Relaxed structures from a DFT study of an N vacancy near the interface of Si3N4 on the polar faces of Al0.25Ga0.75N

They can include metastable forms and reference structures, such as a clean host or a free molecule. Learned potentials proposed many of the starting structures, and made any amorphous part.

A periodic cell (Al20Ga55H21N145Si50, charge +1), relaxed in HSE06:
291
Lattice="11.4786 0 0 -0.4415 11.4701 0 -0.3003 -0.2072 23.7841" pbc="T T T"
H 7.248 10.333 0.032
N 10.222 1.176 0.507
N -0.001 6.579 0.569
N 9.147 4.384 0.668
N 6.995 1.97 0.807
N 6.088 5.037 0.771
N 2.121 8.876 0.848
N 10.569 9.657 0.835
N 4.342 11.061 0.807
N 3.823 2.699 0.871
N 0.735 3.482 0.874
N 8.302 7.363 0.924
N 5.241 8.031 0.911
N 1.652 0.392 0.966
N 3.089 5.787 0.957
N 7.477 10.412 1.012
Ga 8.75 2.479 1.248
Al 9.261 10.95 1.326
Al 0.415 1.643 1.391
Ga 5.69 3.188 1.394
Ga 10.925 4.833 1.411
Ga 7.831 5.566 1.446
Ga 1.771 7.024 1.371
Ga 10.131 7.842 1.351
Al 0.842 10.169 1.429
Ga 6.563 0.273 1.463
Ga 3.372 0.875 1.456
Ga 2.567 4.08 1.473
Al 4.751 6.26 1.457
Ga 6.987 8.623 1.541
Ga 3.9 9.312 1.498
N 9.233 10.929 3.24
N 0.367 1.741 3.293
N 8.797 2.51 3.256
N 10.958 4.832 3.318
N 10.101 7.834 3.303
N 0.865 10.067 3.334
N 6.537 0.205 3.395
N 3.5 0.947 3.395
N 5.666 3.321 3.354
N 2.572 4.05 3.414
N 7.827 5.543 3.366
N 4.822 6.326 3.373
N 1.728 7.104 3.367
N 6.949 8.609 3.449
N 3.898 9.315 3.421
Ga 1.694 0.436 3.924
Ga 10.101 1.237 3.942
Ga 7.004 2.02 3.93
Al 3.039 5.825 3.917
Ga 10.551 9.64 3.929
Ga 3.908 2.754 3.983
Ga 0.802 3.512 3.97
Ga 9.198 4.281 3.955
Al 6.089 5.055 3.969
Ga -0.036 6.596 3.99
Ga 8.329 7.336 3.974
Al 5.218 8.075 4.008
Al 2.14 8.844 3.993
Ga 7.463 10.427 3.969
Ga 4.35 11.137 4.034
N 3.003 5.848 5.842
N 1.702 0.466 5.893
N 10.105 1.238 5.892
N 6.995 1.972 5.899
N 3.901 2.759 5.925
N 0.778 3.549 5.921
N 9.252 4.307 5.901
N 6.114 5.052 5.854
N -0.03 6.559 5.94
N 8.339 7.363 5.907
N 5.2 8.135 5.886
N 2.169 8.853 5.893
N 10.544 9.656 5.877
N 7.434 10.461 5.918
N 4.375 11.135 5.982
Al 6.556 0.225 6.508
Ga 3.461 0.975 6.548
Ga 8.77 2.508 6.505
Ga 5.672 3.272 6.521
Ga 2.572 4.057 6.509
Al 10.983 4.802 6.517
Ga 7.878 5.564 6.494
Ga 4.778 6.326 6.496
Al 1.724 7.095 6.476
Ga 10.115 7.879 6.514
Ga 6.985 8.649 6.485
Al 3.901 9.37 6.503
Ga 0.839 10.153 6.532
Ga 9.225 10.928 6.525
Ga 0.393 1.745 6.551
N 6.549 0.24 8.411
N 8.769 2.522 8.446
N 10.988 4.793 8.414
N 7.836 5.572 8.434
N 1.726 7.1 8.366
N 6.962 8.643 8.43
N 3.934 9.344 8.393
N 3.436 1.023 8.512
N 0.432 1.72 8.525
N 5.637 3.312 8.481
N 2.617 4.024 8.47
N 4.835 6.334 8.455
N 10.106 7.926 8.456
N 0.859 10.211 8.505
N 9.236 10.941 8.474
Ga 9.198 4.324 9.033
Al 6.112 5.06 9.04
Ga -0.049 6.608 8.987
Ga 8.323 7.376 9.002
Al 5.238 8.105 8.986
Ga 7.45 10.435 9.022
Ga 4.324 11.154 9.016
Al 1.733 0.476 9.146
Ga 10.102 1.264 9.093
Ga 6.99 2.029 9.055
Al 3.905 2.782 9.084
Ga 0.853 3.536 9.123
Ga 3.037 5.827 9.062
Ga 2.16 8.868 9.058
Ga 10.572 9.706 9.154
N 6.13 5.051 10.938
N -0.051 6.646 10.905
N 8.345 7.416 10.928
N 5.244 8.12 10.876
N 10.091 1.342 11.04
N 7.041 2.023 11.02
N 3.911 2.8 10.99
N 9.18 4.336 10.969
N 2.986 5.867 11.009
N 2.188 8.815 11.022
N 7.473 10.455 10.978
N 4.291 11.076 10.962
N 1.723 0.486 11.084
N 0.833 3.532 11.129
N 10.58 9.771 11.169
Ga 6.501 0.211 11.489
Ga 10.957 4.88 11.521
Ga 4.794 6.332 11.549
Ga 7 8.656 11.469
Al 3.942 9.295 11.512
Al 0.378 1.743 11.637
Al 8.779 2.597 11.584
Ga 5.681 3.279 11.596
Ga 7.859 5.661 11.582
Al 1.644 7.069 11.561
Ga 10.11 7.926 11.59
Ga 3.524 0.998 11.656
Ga 9.181 11.062 11.697
Ga 2.619 4.097 11.778
Ga 0.958 10.138 11.79
H 3.974 1.152 13.246
H 0.27 1.526 13.217
N 6.307 0.023 13.348
N 8.833 2.928 13.415
N 10.73 5.198 13.447
N 5.049 6.235 13.45
N 1.331 7.117 13.413
N 4.046 8.759 13.429
N 8.043 5.882 13.517
N 10.005 7.861 13.491
N 7.035 8.664 13.471
N 9.042 -0.084 13.72
N 5.627 3.206 13.679
N 2.993 4.339 13.656
N 1.599 9.825 13.716
H 6.599 3.45 13.894
H -0.085 4.532 13.872
Si 9.07 4.588 13.941
H 4.129 9.688 13.863
Si 7.059 10.473 14.038
Si -0.242 6.831 14.101
Si 8.424 7.518 14.055
Si 2.367 8.292 14.055
Si 4.596 4.736 14.18
Si 5.43 7.751 14.153
Si 5.705 1.361 14.312
H 0.518 2.68 14.289
H 9.368 10.959 14.278
Si 8.798 1.626 14.565
N 0.585 3.416 15.002
Si 0.995 10.624 15.031
Si 2.194 3.996 15.142
N 7.221 1.543 15.303
N 1.69 0.801 15.375
N 10.803 10.665 15.511
N 9.188 4.319 15.599
N 4.854 0.611 15.701
N 10.148 1.796 15.698
N 2.881 7.794 15.668
N 8.455 7.949 15.735
N 6.863 10.344 15.727
N 3.356 2.875 15.792
N 5.629 7.853 15.78
N 4.642 5.06 15.918
N -0.389 6.801 15.865
Si 10.613 3.445 15.977
Si 0.014 0.824 16.105
Si 3.2 1.253 16.132
H 9.09 5.116 16.215
N 1.971 5.355 16.226
Si 6.958 8.69 16.312
Si 6.588 0.314 16.36
Si 3.458 6.26 16.437
N 1.452 9.914 16.619
Si 9.805 7.621 16.743
Si 4.398 3.615 16.917
Si 2.75 8.947 16.855
Si 0.497 5.748 17.022
H 6.484 2.634 17.066
Si -0.212 10.19 17.119
N 11.048 4.207 17.431
N 5.627 2.592 17.618
H 6.73 6.165 17.659
N 0.018 0.319 17.831
N 2.797 1.272 17.802
N 10.435 8.919 17.781
N 9.341 6.457 17.92
N 7.11 0.404 18.033
N 7.183 8.977 17.985
N 3.785 6.61 18.135
H 2.359 0.444 18.174
N 3.34 3.983 18.207
N 0.568 6.704 18.502
H 8.728 1.998 18.617
Si 7.845 6.042 18.616
Si 7.538 10.52 18.722
Si 9.97 3.87 18.828
Si 3.641 8.181 18.784
N 9.675 2.179 18.935
Si 2.639 2.596 18.869
Si 5.955 1.394 18.963
N 8.24 4.439 19.122
Si 3.787 5.249 19.246
Si 10.503 6.467 19.209
Si 10.505 0.71 19.264
N 9.148 10.703 19.321
Si 6.589 8.339 19.474
Si 10.204 9.273 19.486
N 5.043 0.056 19.73
N 2.218 8.521 19.685
N 1.176 2.843 19.806
N 4.922 8.516 19.77
N 10.798 4.906 19.915
N 5.301 4.725 19.996
Si 1.49 7.004 20.006
N 3.707 2.268 20.147
N 7.399 6.958 20.063
N 9.873 7.752 20.149
N 2.329 5.505 20.199
N 6.824 9.946 20.178
N 6.425 2.422 20.284
Si 7.02 4.049 20.253
N 2.167 0.215 20.398
Si 0.923 4.442 20.485
N 0.04 9.792 20.526
Si 1.784 9.959 20.602
Si 4.993 10.051 20.629
Si 3.787 0.658 20.72
Si 4.908 3.208 20.751
N 11.027 0.868 21.044
Si 1.154 1.497 20.963
H -0.331 10.642 20.975
Si 8.66 7.379 21.305
H 0.147 8.137 21.448
N 0.608 7.23 21.528
N 3.303 10.038 21.543
Si 7.387 10.145 21.802
N 7.29 4.337 21.992
N 8.438 0.301 22.053
N 0.627 4.726 22.195
N 9.461 5.999 22.215
N 8.238 8.745 22.191
N 5.66 10.274 22.262
H 7.624 0.835 22.367
N 4.129 0.967 22.38
Si 9.849 1.228 22.408
N 1.663 2.256 22.431
N 10.063 2.979 22.403
N 4.523 3.617 22.357
H 5.408 6.138 22.364
Si -0.273 6.143 22.558
Si 8.9 4.365 22.675
Si 5.738 4.768 22.807
Si 3.409 2.402 22.939
Si 0.323 3.267 22.945
Si 4.159 10.878 22.863
H 1.885 8.65 23.615
H 10.218 9.429 23.597
H 7.964 7.309 23.698
H 4.965 7.857 23.676

A periodic cell (Al20Ga55H21N145Si50, net moment 1 μB), relaxed in HSE06:
291
Lattice="11.4786 0 0 -0.4415 11.4701 0 -0.3003 -0.2072 23.7841" pbc="T T T"
H 7.244 10.335 0.031
N 10.215 1.175 0.507
N -0.007 6.579 0.565
N 9.14 4.384 0.668
N 6.99 1.97 0.812
N 6.081 5.038 0.771
N 2.115 8.875 0.845
N 10.563 9.656 0.832
N 4.336 11.059 0.806
N 3.815 2.699 0.87
N 0.726 3.482 0.871
N 8.296 7.362 0.923
N 5.235 8.031 0.909
N 1.645 0.391 0.971
N 3.083 5.787 0.962
N 7.471 10.412 1.012
Ga 8.747 2.477 1.242
Ga 10.125 7.84 1.345
Al 9.255 10.951 1.321
Ga 3.369 0.874 1.449
Al 0.408 1.644 1.387
Ga 5.682 3.189 1.387
Ga 10.919 4.835 1.405
Ga 7.824 5.565 1.442
Ga 1.762 7.024 1.365
Al 0.835 10.168 1.426
Ga 6.554 0.272 1.457
Ga 2.558 4.078 1.468
Al 4.747 6.26 1.454
Ga 6.982 8.623 1.538
Ga 3.894 9.312 1.494
N 9.229 10.928 3.237
N 0.362 1.741 3.291
N 8.793 2.51 3.254
N 10.953 4.833 3.315
N 10.097 7.834 3.299
N 0.861 10.065 3.331
N 6.533 0.204 3.392
N 3.496 0.947 3.391
N 5.661 3.322 3.352
N 2.567 4.05 3.411
N 7.823 5.543 3.364
N 4.819 6.326 3.371
N 1.723 7.104 3.364
N 6.945 8.609 3.447
N 3.894 9.314 3.418
Ga 1.69 0.436 3.918
Ga 10.096 1.236 3.939
Ga 6.999 2.02 3.925
Al 3.034 5.825 3.912
Ga 10.547 9.639 3.927
Ga 3.904 2.754 3.98
Ga 0.797 3.513 3.967
Ga 9.195 4.281 3.952
Al 6.085 5.055 3.967
Ga -0.04 6.597 3.987
Ga 8.325 7.336 3.971
Al 5.214 8.075 4.006
Al 2.136 8.843 3.991
Ga 7.458 10.428 3.967
Ga 4.346 11.137 4.031
N 3.001 5.848 5.838
N 1.699 0.466 5.888
N 10.102 1.237 5.889
N 6.992 1.972 5.895
N 3.898 2.759 5.921
N 0.775 3.549 5.918
N 9.25 4.308 5.898
N 6.112 5.052 5.851
N -0.033 6.559 5.937
N 8.336 7.363 5.905
N 5.198 8.135 5.883
N 2.167 8.853 5.89
N 10.541 9.654 5.873
N 7.431 10.461 5.916
N 4.373 11.135 5.978
Al 6.554 0.225 6.508
Ga 3.458 0.974 6.548
Ga 0.391 1.744 6.55
Ga 8.768 2.509 6.503
Ga 5.67 3.272 6.521
Ga 2.57 4.058 6.509
Al 10.981 4.803 6.517
Ga 7.876 5.565 6.494
Ga 4.776 6.326 6.497
Al 1.722 7.095 6.476
Ga 10.113 7.879 6.517
Ga 6.983 8.649 6.486
Al 3.899 9.371 6.503
Ga 0.837 10.152 6.531
Ga 9.223 10.927 6.526
N 6.549 0.242 8.408
N 8.769 2.523 8.442
N 10.988 4.793 8.412
N 7.835 5.572 8.433
N 1.727 7.1 8.363
N 6.962 8.644 8.429
N 3.933 9.345 8.39
N 3.435 1.022 8.508
N 0.431 1.72 8.519
N 5.636 3.313 8.477
N 2.616 4.024 8.468
N 4.835 6.335 8.453
N 10.106 7.926 8.456
N 0.857 10.208 8.498
N 9.236 10.94 8.472
Ga 9.199 4.325 9.036
Al 6.112 5.062 9.043
Ga -0.047 6.608 8.992
Ga 8.322 7.377 9.007
Al 5.237 8.108 8.99
Ga 7.45 10.437 9.028
Ga 4.323 11.155 9.024
Al 1.732 0.472 9.147
Ga 10.102 1.263 9.094
Ga 6.99 2.031 9.056
Al 3.904 2.781 9.087
Ga 0.853 3.535 9.127
Ga 3.036 5.828 9.067
Ga 2.16 8.868 9.065
Ga 10.574 9.706 9.162
N 6.132 5.053 10.938
N -0.046 6.646 10.906
N 8.345 7.416 10.93
N 5.246 8.123 10.874
N 10.091 1.34 11.036
N 7.045 2.032 11.015
N 3.912 2.799 10.986
N 9.183 4.337 10.969
N 2.988 5.868 11.01
N 2.192 8.815 11.019
N 7.474 10.461 10.979
N 4.295 11.08 10.964
N 1.714 0.477 11.069
N 0.835 3.529 11.127
N 10.583 9.768 11.171
Ga 6.5 0.221 11.493
Ga 10.963 4.88 11.53
Ga 7.002 8.66 11.478
Al 3.943 9.299 11.525
Al 0.382 1.735 11.635
Al 8.785 2.597 11.587
Ga 5.678 3.28 11.597
Ga 7.86 5.661 11.592
Ga 4.796 6.336 11.555
Al 1.648 7.074 11.576
Ga 10.113 7.924 11.597
Ga 3.506 0.993 11.674
Ga 9.187 11.06 11.706
Ga 2.624 4.096 11.785
Ga 0.967 10.134 11.821
H 3.833 1.122 13.242
H 0.275 1.509 13.212
N 6.345 0.078 13.355
N 8.861 2.919 13.415
N 10.739 5.196 13.45
N 5.061 6.242 13.449
N 1.334 7.114 13.419
N 4.058 8.771 13.422
N 8.052 5.875 13.524
N 10.007 7.855 13.492
N 7.045 8.678 13.469
N 9.072 -0.091 13.723
N 5.647 3.219 13.682
N 2.997 4.345 13.657
N 1.607 9.811 13.717
H 6.616 3.495 13.875
H -0.076 4.528 13.878
Si 9.087 4.583 13.947
H 4.117 9.688 13.885
Si 7.074 10.487 14.04
Si -0.235 6.832 14.111
Si 8.426 7.52 14.062
Si 2.38 8.275 14.098
Si 4.591 4.757 14.196
Si 5.418 7.761 14.163
Si 5.796 1.419 14.348
H 0.533 2.654 14.301
H 9.395 10.941 14.281
Si 8.847 1.619 14.575
N 0.591 3.412 14.988
Si 2.195 3.996 15.146
Si 1.039 10.586 15.073
N 7.284 1.56 15.333
N 1.714 0.783 15.384
N 10.833 10.632 15.53
N 9.204 4.298 15.601
N 4.908 0.695 15.693
N 10.188 1.773 15.71
N 2.916 7.785 15.668
N 8.462 7.957 15.737
N 6.881 10.359 15.728
N 3.356 2.881 15.796
N 5.655 7.863 15.778
N 4.617 5.079 15.926
N -0.403 6.79 15.868
Si 10.634 3.426 15.983
Si 0.042 0.777 16.127
Si 3.222 1.253 16.127
H 9.106 5.089 16.224
N 1.947 5.341 16.229
Si 6.97 8.705 16.312
Si 6.605 0.324 16.369
Si 3.405 6.291 16.442
N 1.481 9.833 16.619
Si 3.083 9.206 16.684
Si 9.805 7.621 16.752
Si 4.391 3.632 16.921
Si 0.487 5.748 17.026
H 6.487 2.654 17.086
Si -0.136 10.126 17.13
N 11.047 4.197 17.437
N 5.63 2.619 17.637
H 6.719 6.156 17.656
N 2.825 1.27 17.804
N 10.426 8.906 17.793
N 0.046 0.281 17.85
N 9.332 6.447 17.921
N 7.109 0.407 18.046
N 7.181 8.977 17.986
N 3.755 6.616 18.134
H 2.383 0.436 18.159
N 3.337 3.984 18.218
N 0.552 6.685 18.511
H 8.736 1.976 18.599
Si 7.834 6.036 18.614
Si 3.607 8.234 18.69
Si 7.531 10.514 18.731
Si 9.965 3.858 18.828
N 9.679 2.163 18.927
Si 2.639 2.593 18.869
Si 5.949 1.397 18.969
N 8.231 4.432 19.124
Si 3.773 5.271 19.239
Si 10.491 6.457 19.214
Si 10.513 0.69 19.25
N 9.137 10.698 19.331
Si 6.551 8.332 19.462
Si 10.193 9.266 19.485
N 5.04 0.061 19.742
N 2.201 8.535 19.66
N 4.887 8.516 19.744
N 1.171 2.842 19.805
N 10.78 4.893 19.923
N 5.29 4.731 20.005
Si 1.494 7.017 19.987
N 7.38 6.957 20.058
N 3.689 2.27 20.166
Si 7.004 4.053 20.25
N 2.321 5.509 20.203
N 9.859 7.745 20.154
N 6.808 9.933 20.18
N 6.412 2.425 20.296
N 2.157 0.213 20.397
Si 0.919 4.447 20.477
N 0.024 9.788 20.534
Si 1.77 9.951 20.582
Si 4.972 10.034 20.618
Si 3.777 0.653 20.723
Si 4.894 3.215 20.751
N 11.02 0.867 21.046
Si 1.147 1.495 20.957
H -0.346 10.633 20.988
Si 8.64 7.377 21.299
H 0.14 8.136 21.441
N 0.603 7.23 21.521
N 3.288 10.037 21.54
Si 7.37 10.133 21.799
N 7.281 4.34 21.994
N 8.429 0.29 22.056
N 0.618 4.724 22.194
N 9.45 5.999 22.218
N 8.221 8.736 22.201
N 5.646 10.261 22.262
H 7.613 0.829 22.357
N 4.118 0.962 22.387
Si 9.841 1.224 22.394
N 1.653 2.252 22.433
N 10.05 2.976 22.405
N 4.515 3.617 22.363
H 5.394 6.141 22.368
Si -0.28 6.145 22.545
Si 8.892 4.366 22.671
Si 5.73 4.77 22.802
Si 3.4 2.4 22.934
Si 0.313 3.266 22.938
Si 4.148 10.87 22.855
H 1.878 8.651 23.61
H 10.211 9.428 23.594
H 7.959 7.314 23.697
H 4.962 7.859 23.674

A periodic cell (Al20Ga55H21N145Si50, charge -1), relaxed in HSE06:
291
Lattice="11.4786 0 0 -0.4415 11.4701 0 -0.3003 -0.2072 23.7841" pbc="T T T"
H 7.218 10.39 0.055
N 10.233 1.189 0.522
N -0.007 6.588 0.559
N 9.144 4.387 0.67
N 7.004 1.981 0.837
N 6.081 5.048 0.768
N 2.136 8.898 0.83
N 10.58 9.667 0.837
N 3.81 2.721 0.876
N 0.736 3.495 0.858
N 8.303 7.371 0.925
N 5.249 8.044 0.91
N 4.394 11.082 0.852
N 1.664 0.408 1.007
N 3.088 5.805 0.969
N 7.502 10.428 1.034
Ga 8.764 2.484 1.242
Ga 1.769 7.049 1.339
Ga 10.132 7.85 1.338
Al 9.275 10.964 1.327
Ga 3.402 0.883 1.432
Al 0.424 1.661 1.387
Ga 5.681 3.199 1.376
Ga 10.927 4.843 1.392
Ga 7.825 5.572 1.431
Al 4.755 6.275 1.447
Al 0.854 10.179 1.419
Ga 6.587 0.283 1.494
Ga 2.561 4.092 1.461
Ga 6.995 8.643 1.531
Ga 3.913 9.335 1.486
N 9.244 10.937 3.248
N 0.369 1.757 3.295
N 8.803 2.519 3.262
N 10.959 4.842 3.308
N 10.102 7.842 3.298
N 0.87 10.069 3.331
N 6.551 0.216 3.425
N 3.51 0.958 3.392
N 5.666 3.332 3.351
N 2.571 4.062 3.41
N 7.827 5.55 3.36
N 4.825 6.337 3.369
N 1.728 7.116 3.353
N 6.953 8.618 3.447
N 3.902 9.322 3.419
Ga 1.702 0.446 3.896
Ga 10.106 1.246 3.939
Ga 7.007 2.035 3.926
Ga 9.201 4.291 3.945
Al 3.039 5.837 3.897
Ga 10.558 9.645 3.922
Ga 3.908 2.763 3.971
Ga 0.803 3.525 3.961
Al 6.09 5.064 3.96
Ga -0.033 6.605 3.975
Ga 8.33 7.342 3.963
Al 5.221 8.085 4
Al 2.145 8.85 3.982
Ga 7.474 10.433 3.969
Ga 4.354 11.145 4.027
N 6.113 5.059 5.848
N 3.003 5.854 5.83
N 1.703 0.471 5.877
N 10.105 1.241 5.89
N 6.995 1.981 5.901
N 3.9 2.766 5.918
N 0.778 3.557 5.915
N 9.254 4.314 5.896
N -0.03 6.563 5.929
N 8.339 7.366 5.901
N 5.201 8.139 5.88
N 2.171 8.856 5.885
N 10.545 9.656 5.872
N 7.437 10.462 5.922
N 4.375 11.139 5.978
Al 6.556 0.229 6.501
Ga 3.461 0.979 6.538
Ga 0.396 1.75 6.538
Ga 8.771 2.514 6.499
Ga 5.67 3.278 6.515
Ga 2.573 4.065 6.502
Al 10.983 4.808 6.511
Ga 7.877 5.568 6.487
Ga 4.775 6.332 6.49
Al 1.723 7.098 6.467
Ga 10.115 7.88 6.51
Ga 6.984 8.651 6.482
Al 3.902 9.375 6.495
Ga 0.841 10.157 6.519
Ga 9.228 10.929 6.521
N 6.545 0.241 8.405
N 8.769 2.523 8.439
N 10.988 4.796 8.407
N 7.832 5.57 8.428
N 4.83 6.336 8.45
N 1.722 7.098 8.355
N 6.957 8.641 8.428
N 3.931 9.345 8.382
N 3.435 1.024 8.501
N 0.43 1.723 8.508
N 5.632 3.315 8.473
N 2.615 4.027 8.464
N 10.102 7.921 8.451
N 0.855 10.208 8.486
N 9.234 10.938 8.467
Ga 6.986 2.032 9.048
Ga 9.199 4.325 9.029
Al 6.107 5.061 9.037
Ga -0.048 6.608 8.992
Ga 8.318 7.373 9.003
Al 5.229 8.109 8.989
Ga 7.446 10.435 9.018
Ga 4.318 11.153 9.021
Al 1.729 0.473 9.132
Ga 10.104 1.261 9.083
Al 3.901 2.782 9.084
Ga 0.852 3.536 9.12
Ga 3.03 5.83 9.066
Ga 2.158 8.867 9.054
Ga 10.572 9.702 9.15
N 6.125 5.048 10.931
N -0.053 6.643 10.907
N 8.333 7.406 10.927
N 5.228 8.122 10.875
N 1.704 0.477 11.042
N 10.091 1.329 11.027
N 7.038 2.028 11.007
N 3.906 2.799 10.983
N 9.183 4.33 10.96
N 2.976 5.87 11.011
N 2.18 8.81 10.999
N 7.464 10.452 10.969
N 4.287 11.072 10.962
N 0.832 3.527 11.121
N 10.571 9.757 11.153
Ga 6.493 0.217 11.483
Ga 10.96 4.875 11.53
Ga 6.986 8.653 11.469
Al 3.918 9.293 11.536
Al 0.382 1.731 11.625
Al 8.784 2.587 11.57
Ga 5.671 3.277 11.597
Ga 7.856 5.645 11.585
Ga 4.787 6.331 11.551
Al 1.639 7.081 11.587
Ga 10.101 7.918 11.596
Ga 3.491 0.988 11.67
Ga 9.182 11.046 11.684
Ga 2.619 4.096 11.789
Ga 0.952 10.137 11.799
H 3.788 1.113 13.231
H 0.308 1.506 13.203
N 6.361 0.084 13.344
N 8.879 2.891 13.393
N 5.06 6.236 13.439
N 1.312 7.143 13.431
N 4.033 8.752 13.445
N 10.741 5.188 13.451
N 8.045 5.834 13.516
N 9.971 7.842 13.489
N 7.017 8.659 13.457
N 1.623 9.853 13.632
N 5.652 3.221 13.684
N 2.987 4.364 13.657
N 8.643 11.335 13.711
H 6.618 3.517 13.866
H -0.068 4.529 13.885
Si 9.095 4.55 13.941
H 4.111 9.671 13.9
Si 8.39 7.487 14.05
Si 7.065 10.468 14.038
Si -0.256 6.835 14.117
Si 2.338 8.321 14.129
Si 4.576 4.77 14.212
Si 5.401 7.756 14.152
H 9.404 10.877 14.235
Si 5.842 1.433 14.347
H 0.575 2.658 14.302
Si 8.888 1.593 14.558
N 0.617 3.41 14.996
Si 1.343 10.595 15.103
Si 2.205 4.026 15.164
N 7.328 1.545 15.32
N 1.809 0.802 15.414
N 10.266 1.707 15.631
N 9.215 4.232 15.588
N -0.325 10.511 15.646
N 4.94 0.712 15.677
N 8.379 7.907 15.717
N 6.859 10.343 15.72
N 3.395 2.932 15.792
N 2.729 7.89 15.776
N 5.573 7.864 15.769
N 4.587 5.137 15.933
N -0.444 6.788 15.866
Si 10.656 3.375 15.982
Si 0.138 0.736 16.117
Si 3.297 1.31 16.141
H 9.099 5.006 16.232
N 1.933 5.367 16.244
Si 6.902 8.683 16.315
Si 6.613 0.332 16.362
Si 3.374 6.363 16.468
Si 9.731 7.606 16.723
Si 2.599 9.325 16.809
Si 4.392 3.685 16.948
Si 0.462 5.758 17.037
H 6.507 2.704 17.143
Si -0.224 10.19 17.324
N 11.031 4.175 17.437
N 5.62 2.656 17.64
H 6.696 6.159 17.672
N 10.198 8.944 17.718
N -0.097 0.385 17.835
N 2.887 1.3 17.798
N 9.308 6.419 17.902
N 1.35 9.917 17.903
N 7.032 0.409 18.03
N 7.117 8.969 17.986
H 2.523 0.42 18.131
N 3.751 6.649 18.148
N 3.331 3.985 18.251
N 0.536 6.736 18.506
Si 7.814 6.036 18.629
Si 3.626 8.279 18.717
Si 7.419 10.529 18.72
Si 9.93 3.876 18.827
Si 2.677 2.567 18.919
Si 5.877 1.393 18.981
N 9.599 2.205 18.99
N 8.202 4.445 19.148
H 8.611 2.104 19.186
Si 10.479 6.469 19.199
Si 10.421 0.72 19.258
Si 3.756 5.287 19.256
N 9.009 10.751 19.281
Si 9.933 9.246 19.392
Si 6.534 8.318 19.485
Si 1.4 9.976 19.662
N 5.061 0.045 19.75
N 1.176 2.83 19.804
N 2.289 8.489 19.808
N 4.898 8.51 19.784
N 10.776 4.909 19.905
N 5.254 4.707 20.029
Si 1.496 7.028 20.032
N 7.346 6.935 20.078
N 9.785 7.72 20.123
N 3.679 2.158 20.218
N 2.295 5.508 20.205
N -0.178 9.8 20.226
N 6.825 9.903 20.213
N 2.113 0.129 20.306
N 6.407 2.423 20.293
Si 6.957 4.063 20.259
Si 0.907 4.433 20.46
Si 5.014 10.038 20.699
Si 3.747 0.413 20.819
Si 4.861 3.155 20.768
Si 1.159 1.44 20.922
H -0.413 10.569 20.857
N 11.011 0.849 21.037
Si 8.626 7.344 21.308
H 0.135 8.175 21.431
N 0.548 7.248 21.516
N 3.502 10.188 21.567
Si 7.442 10.123 21.819
N 8.485 0.292 22.047
N 7.265 4.336 22.004
N 0.611 4.728 22.182
N 9.437 5.979 22.221
N 8.292 8.719 22.214
H 7.659 0.79 22.384
N 4.125 0.981 22.445
Si 9.873 1.227 22.388
N 1.637 2.22 22.419
N 10.051 2.977 22.405
N 4.493 3.632 22.369
H 5.391 6.155 22.372
N 5.808 10.283 22.373
Si -0.297 6.145 22.535
Si 8.881 4.354 22.668
Si 5.713 4.776 22.792
Si 3.388 2.401 22.93
Si 0.318 3.26 22.918
Si 4.286 10.919 22.894
H 1.907 8.713 23.594
H 10.216 9.433 23.599
H 7.972 7.333 23.699
H 4.973 7.882 23.675
